When Br4CdTl2 in Pbam, #55 is calculated with r²SCAN+rVV10, the average volume of thallium atoms by Bader partitioning is 32.2 Å^3, the average volume of cadmium atoms by Bader partitioning is 17.3 Å^3 and the average volume of bromine atoms by Bader partitioning is 34.7 Å^3.